Simulation summary

[HSE06 on r²SCAN geometries] amorphous InGaZnO4 with a low mass density of 5.24 g cm⁻³, Zn atom (neighbours O at 1.93, 1.95 and 1.99 Å; H at 1.72 Å; nearest metal Zn at 2.85 Å; 1.72 Å from the defect) at an O vacancy holding one H (charge -1; as H on metal; the missing O was bonded to 2 In and 2 Zn; nearest metals Zn at 2.1 Å, In at 2.2 Å, In at 2.3 Å, Zn at 2.3 Å and Ga at 3.4 Å) (remark: such values missed their lab check; a learned potential made the glass; it may ionize in a larger cell; metals trap two of the electrons, and in HSE06 such forms are almost never as stable as charge +1): quadrupole coupling C_Q of ⁶⁷Zn = 16.7 MHz, field-gradient asymmetry η = 0.82
[rev-vdW-DF2] adsorbed H atom on H-precovered Rh(111), precoverage 13.9 × 10¹⁴ cm⁻², in-plane cell area 1.01 nm²: shortest bond from adsorbate H to surface Rh = 1.82 Å
[ωB97M-V/SMD//B3LYP-D4] hydrolysis of the Ge–H bond in the germanium cluster model GeH(GeH3)2–H in aqueous solution, no further explicit waters, etchant at 1 mol/L, direct path with no adduct (remark: this method missed its lab check): Gibbs energy of the reactant complex relative to the separated reactants (25 °C) = 11.9 kJ/mol, Gibbs energy of the transition state relative to the separated reactants (Ge-O forms, Ge-H breaks and H transfer, 25 °C) = 212.4 kJ/mol, Gibbs energy of the product complex relative to the separated reactants (25 °C) = 18.7 kJ/mol
[binary-encounter-Bethe (BEB) theory on Hartree-Fock orbitals with an ωB97M-V threshold] gaseous CoO(OH), name: hydroxooxocobalt (remark: not checked against measurements; its ionization threshold is unsure; Hartree-Fock's electronic state may differ from DFT's): total electron-impact ionization cross section at 12 eV = 0.0415 Å², total electron-impact ionization cross section at 15 eV = 0.417 Å², total electron-impact ionization cross section at 20 eV = 1.44 Å², total electron-impact ionization cross section at 30 eV = 3.15 Å², total electron-impact ionization cross section at 50 eV = 4.92 Å², total electron-impact ionization cross section at 70 eV = 5.62 Å²
[ωB97M-V//r²SCAN+rVV10] atomic F adsorbed on Ge(100)-(2×1), with one Cl on each dimer atom, coverage of 0.78 nm⁻² (remark: not checked against measurements; a bond of the surface opens): adsorption energy (negative if bound) = -3.26 eV, adsorption energy (against half a free F2 molecule) = -2.44 eV
[ωB97M-V//ωB97X-D3(BJ)] gaseous WO⁻, anion of: tungsten monoxide: ground-state spin multiplicity = 4
[scalar-relativistic LDA] neutral Sb atom interacting with a neutral Hf atom in vacuum, most stable electronic state found within the spin-unrestricted approach (remark: unlike r2SCAN's): net number of unpaired spins (1.4 Å apart) = 1
[hybrid DFT (HSE06)] gallium nitride GaN, Mn_{Ga} center, charge 0, spin 2, about C3v symmetry, nucleus: N with 1 Mn at 1.91 Å and 3 Ga at 1.97 to 1.98 Å, 1.91 Å from the atom with the most spin: principal ¹⁴N hyperfine value (smallest in size) = -2.19 MHz, principal ¹⁴N hyperfine value (middle in size) = -2.19 MHz, principal ¹⁴N hyperfine value (largest in size) = -7.75 MHz, core-polarization part of the isotropic ¹⁴N hyperfine coupling = 1.52 MHz